{"compound": "SrPt2", "space_group": "Fd-3m", "method": "r2SCAN meta-GGA", "energy of formation [eV per atom]": -0.95}
{"compound": "trigonal Ir2LiO6", "space_group": "P321", "system": "(10-10) face", "method": "BEEF-vdW, on RPBE's structures", "adsorption energy of H by BEEF-vdW [eV]": -1.32, "adsorption energy of S by BEEF-vdW [eV]": -1.45, "adsorption energy of H less that of S by BEEF-vdW [eV]": 0.13}
{"compound": "ScHfN2", "space_group": "R-3m", "system": "(10-14) surface", "method": "r2SCAN meta-GGA", "work function [eV]": 1.92}
{"compound": "orthorhombic Bi2InAg3", "space_group": "Cmcm", "system": "(310) face", "method": "RPBE", "remark": "relaxed again to a b axis 6% longer than its try's", "adsorption energy of H by RPBE [eV]": 0.55, "adsorption energy of S by RPBE [eV]": 0.00, "adsorption energy of H less that of S by RPBE [eV]": 0.56}
{"compound": "monoclinic PdOsSb6", "space_group": "C2/m", "method": "r2SCANh", "volume [Å³ per atom]": 25.5}
{"compound": "tetragonal IrHfNd", "space_group": "P4/nmm", "method": "r2SCAN meta-GGA", "volume [Å³ per atom]": 23.9}
{"compound": "monoclinic Ni5Th2B4", "space_group": "C2/m", "method": "r2SCAN meta-GGA", "net moment [μB per atom]": 0.00}
{"compound": "Be2GeSiP4", "space_group": "I-4", "method": "r2SCAN+rVV10", "energy of formation [eV per atom]": -0.39}
{"compound": "hexagonal GaInZn2O5", "space_group": "P63/mmc", "system": "(10-10) face", "method": "the study of adsorption in HSE06+D4 (starting from r2SCAN's structures)", "remark": "at this coverage", "adsorption energy of H by HSE06+D4 [eV]": 0.20}
{"compound": "cubic Hf3MgN4", "space_group": "Pm-3m", "method": "DFT (PBEsol)", "energy of formation [eV per atom]": -1.76}
{"compound": "triclinic Al3Mn", "space_group": "P-1", "method": "r2SCAN meta-GGA", "shear modulus [GPa]": 47, "Young's modulus [GPa]": 119}
{"compound": "tetragonal BeAg2SiTe4", "space_group": "I-4", "method": "the study of doping limits (r2SCAN, against HSE06's band edges)", "n-type doping limit below the conduction-band bottom [eV]": 0.96, "p-type doping limit above the valence-band top [eV]": -0.12}
{"compound": "Pb7Ti12SnO32", "space_group": "Cm", "method": "HSE06+D3", "calculated band gap with spin-orbit coupling [eV]": 2.57, "density [g/cm³]": 6.32, "energy above competing phases [meV/atom]": 51}
{"compound": "CsAs2Te4", "space_group": "P1", "system": "(100) surface", "method": "r2SCAN meta-GGA", "surface energy [J/m²]": 0.12}
{"compound": "triclinic TaMnCa2O6", "space_group": "P-1", "method": "r2SCAN meta-GGA", "calculated band gap [eV]": 1.11}
{"compound": "tetragonal GaSiO3", "space_group": "I41/a", "system": "(110) face", "method": "r2SCAN meta-GGA", "ionization potential [eV]": 5.67}
{"compound": "hexagonal MnTaSi", "space_group": "P-62m", "system": "(131) face", "method": "r2SCAN meta-GGA", "surface energy [J/m²]": 2.31}
{"compound": "tetragonal Nb2Ta2SrO6", "space_group": "P4/mmm", "method": "r2SCAN meta-GGA", "density [g/cm³]": 8.68, "energy above competing phases [meV/atom]": 37, "cohesive energy [eV/atom]": 6.99, "states at Fermi level [per eV per atom]": 0.17}
{"compound": "trigonal HgMg2Te3", "space_group": "P3m1", "method": "HSE06 hybrid DFT", "calculated least direct gap [eV]": 1.37, "calculated band gap with spin-orbit coupling [eV]": 1.07}
{"compound": "tetragonal iron distannide", "space_group": "I4/mcm", "method": "BEEF-vdW", "net moment [μB per atom]": 0.00}
{"compound": "tetragonal Mn4Y3LaSi4", "space_group": "P4mm", "method": "r2SCAN meta-GGA", "density [g/cm³]": 5.09, "energy above competing phases [meV/atom]": 12, "cohesive energy [eV/atom]": 4.64, "states at Fermi level [per eV per atom]": 0.42}
{"compound": "rhombohedral GaNi3Sc4", "space_group": "R-3m", "system": "(11-20) face", "method": "r2SCAN meta-GGA", "remark": "on (11−20), with the saddle 0.43 eV below the gas", "barrier to splitting gaseous NH3 in r2SCAN [eV]": 0.00}
{"compound": "K2Sn2Se5", "space_group": "C2/c", "method": "DD-r2SCANH with spin-orbit coupling", "calculated band gap [eV]": 2.05}
{"compound": "cubic BiCa6O8", "space_group": "Fm-3m", "method": "r2SCAN meta-GGA", "bulk modulus [GPa]": 100}